Relaxed structures from a DFT study of these cases:
- interstitial O in Ti2CN (I41/amd); O takes a site of N and pushes that atom out
- a neutral C vacancy in Ti2CN (I41/amd); reconstructed, with one N atom moved from its own site to a site of C
- O trapped at a vacancy of C in Ti2CN (I41/amd)
- a neutral N vacancy in Ti2CN (I41/amd)
- O trapped at a vacancy of N in Ti2CN (I41/amd)
- a neutral Ti vacancy in Ti2CN (I41/amd)
- O trapped at a vacancy of Ti in Ti2CN (I41/amd)
- O migration by the interstitial mechanism in Ti2CN (I41/amd); at rest O takes a site of N and pushes that atom out

They can include metastable forms, forms that only their symmetry keeps from distorting, and reference structures, such as a clean host or a free molecule. Many lattices were held, and may come from another functional. Learned potentials proposed many of the starting structures, and made any amorphous part.

A supercell (32 C, 32 N, 1 O and 63 Ti atoms), relaxed in r2SCAN:
128
Lattice="-8.5547 -8.5547 0 8.5547 -8.5547 0 0 8.5547 8.5935" pbc="T T T"
O 0 -17.014 0.003
N -2.121 -14.98 -0.001
N 2.12 -14.981 -0.001
Ti -0.001 -14.905 0.037
C -4.258 -12.835 0
C -0.001 -12.827 0.001
C 4.257 -12.835 0
Ti -4.218 -10.695 0.015
Ti -0.001 -10.685 0.012
Ti 4.217 -10.695 0.015
Ti -4.28 -6.412 0.02
N -2.132 -6.396 0
Ti -0.001 -6.416 0.035
N 2.131 -6.396 0
Ti 4.279 -6.411 0.02
C -0.001 -4.051 0.062
C 0 -2.924 0.793
C 0 -2.175 1.912
C -0.001 -14.974 2.136
Ti -0.001 -12.838 2.149
C -0.001 -10.689 2.132
Ti -4.265 -8.55 2.129
N -2.135 -8.554 2.149
N 2.134 -8.554 2.149
Ti 4.264 -8.551 2.129
Ti -0.001 -8.546 2.135
C -4.281 -6.42 2.148
C 4.28 -6.42 2.148
Ti -4.308 -4.288 2.136
Ti 4.307 -4.287 2.136
Ti -2.209 -2.143 2.136
Ti 2.207 -2.143 2.136
N -2.125 -0.011 2.128
N 2.124 -0.011 2.128
N -2.134 -12.831 2.151
N 2.133 -12.831 2.151
C -4.258 -10.693 2.151
Ti -2.134 -10.686 2.175
Ti 2.133 -10.686 2.175
C 4.257 -10.693 2.151
Ti -6.416 -6.426 2.161
Ti -2.155 -6.42 2.176
C -0.001 -6.442 2.157
Ti 2.154 -6.42 2.176
Ti 6.415 -6.426 2.161
N -2.15 -4.287 2.163
N 2.149 -4.287 2.163
Ti -0.001 0.044 2.159
Ti 0 -4.396 2.296
N -0.001 -0.014 4.244
N -0.001 -12.823 4.3
Ti -0.001 -10.697 4.257
Ti -2.149 -8.565 4.327
N 0 -8.566 4.328
Ti 2.148 -8.564 4.327
Ti -4.281 -6.424 4.281
C -2.145 -6.427 4.31
Ti -0.001 -6.431 4.296
C 2.144 -6.427 4.31
Ti 4.28 -6.424 4.281
Ti -6.403 -4.269 4.322
N -4.284 -4.281 4.3
Ti -2.169 -4.28 4.323
N -0.001 -4.29 4.33
Ti 2.168 -4.28 4.323
N 4.282 -4.281 4.3
Ti 6.401 -4.269 4.322
Ti -0.001 -2.154 4.305
C -6.416 -2.14 4.295
Ti -4.281 -2.135 4.282
C -2.137 -2.141 4.275
C 2.136 -2.141 4.275
Ti 4.28 -2.135 4.282
C 6.415 -2.14 4.295
N -4.277 -0.001 4.296
Ti -2.147 -0.009 4.305
Ti 2.146 -0.009 4.305
N 4.276 -0.001 4.296
C -2.137 2.139 4.298
Ti 0 2.134 4.283
C 2.136 2.139 4.298
N -0.001 -10.684 6.38
Ti -0.001 -8.633 6.445
Ti -2.128 -6.434 6.44
Ti 2.127 -6.434 6.44
C -2.136 -4.279 6.445
Ti -0.001 -4.278 6.446
C 2.135 -4.279 6.445
N -4.259 -2.136 6.437
Ti -2.141 -2.136 6.405
N -0.001 -2.133 6.413
Ti 2.139 -2.136 6.405
N 4.258 -2.136 6.437
C -2.133 0.009 6.437
Ti -0.001 0.014 6.435
C 2.132 0.009 6.437
N -4.277 2.137 6.448
N 4.276 2.137 6.448
Ti -2.13 2.163 6.43
Ti 2.129 2.163 6.43
Ti -0.001 4.339 6.401
N -0.001 -6.435 6.472
Ti -4.271 -4.274 6.459
Ti 4.27 -4.274 6.459
Ti -6.44 -2.14 6.459
Ti 6.439 -2.14 6.459
C -6.427 -0.01 6.46
Ti -4.27 -0.001 6.458
Ti 4.269 -0.001 6.458
C 6.426 -0.011 6.46
N -0.001 2.17 6.468
C -2.135 4.286 6.458
C 2.134 4.286 6.458
Ti -2.133 -4.265 8.562
Ti 2.132 -4.265 8.562
N -6.273 -2.114 8.574
N -2.112 -2.129 8.583
N 2.111 -2.129 8.583
N 6.272 -2.115 8.575
Ti -6.368 -0.08 8.564
Ti 6.366 -0.08 8.564
C -4.279 0.005 8.589
Ti -2.138 0.01 8.559
C -0.001 0.034 8.592
Ti 2.137 0.01 8.559
C 4.278 0.005 8.589
Ti -2.216 4.33 8.577
Ti 2.215 4.33 8.577
